1. Sb₂Te₂Se/SnS₂ van der Waals heterostructure: r²SCAN+rVV10 with HSE06 band edges conduction band offset ΔE_c (positive if lower in the bottom layer) 0.334 eV
2. SnS on MoSeS: r²SCAN+rVV10 with HSE06 band edges conduction band offset ΔE_c (positive if lower in the bottom layer) 1.203 eV
3. GeS/PdS₂ van der Waals heterostructure: r²SCAN+rVV10 with HSE06 band edges conduction band offset ΔE_c (positive if lower in the bottom layer) 0.817 eV
4. ZrSSe/MoₓW₁₋ₓSe₂ (x = 0.5) van der Waals heterostructure: r²SCAN+rVV10 with HSE06 band edges conduction band offset ΔE_c (positive if lower in the bottom layer) -1.213 eV
5. MoₓW₁₋ₓTe₂ (x = 0.25)/MoS₂ van der Waals heterostructure: r²SCAN+rVV10 with HSE06 band edges conduction band offset ΔE_c (positive if lower in the bottom layer) 0.501 eV
6. PtSSe/MoₓW₁₋ₓSe₂ (x = 0.25) van der Waals heterostructure: r²SCAN+rVV10 with HSE06 band edges conduction band offset ΔE_c (positive if lower in the bottom layer) -0.266 eV
7. WSSe on Mo0.25W0.75S2: r²SCAN+rVV10 with HSE06 band edges conduction band offset ΔE_c (positive if lower in the bottom layer) 0.558 eV
8. WSeS/MoSe₂ van der Waals heterostructure: r²SCAN+rVV10 with HSE06 band edges conduction band offset ΔE_c (positive if lower in the bottom layer) -0.155 eV
9. MoₓW₁₋ₓS₂ (x = 0.75)/WTeSe van der Waals heterostructure: r²SCAN+rVV10 with HSE06 band edges conduction band offset ΔE_c (positive if lower in the bottom layer) -0.181 eV
10. PtS₂/MoS₂ van der Waals heterostructure: r²SCAN+rVV10 with HSE06 band edges conduction band offset ΔE_c (positive if lower in the bottom layer) -0.099 eV
11. MoₓW₁₋ₓTe₂ (x = 0.5)/HfSeS van der Waals heterostructure: r²SCAN+rVV10 with HSE06 band edges conduction band offset ΔE_c (positive if lower in the bottom layer) 1.016 eV
12. PtSSe/ZrSeS van der Waals heterostructure: r²SCAN+rVV10 with HSE06 band edges conduction band offset ΔE_c (positive if lower in the bottom layer) 0.928 eV
13. PtTe₂/ZrNI van der Waals heterostructure: r²SCAN+rVV10 with HSE06 band edges conduction band offset ΔE_c (positive if lower in the bottom layer) 0.358 eV
14. MoₓW₁₋ₓTe₂ (x = 0.25)/WTeS van der Waals heterostructure: r²SCAN+rVV10 with HSE06 band edges conduction band offset ΔE_c (positive if lower in the bottom layer) 0.692 eV
15. MoTeSe/PtTeS van der Waals heterostructure: r²SCAN+rVV10 with HSE06 band edges conduction band offset ΔE_c (positive if lower in the bottom layer) 0.927 eV
16. SnS₂/GeH van der Waals heterostructure: r²SCAN+rVV10 with HSE06 band edges (remark: unreliable, as it has next to no gap) conduction band offset ΔE_c (positive if lower in the bottom layer) -1.776 eV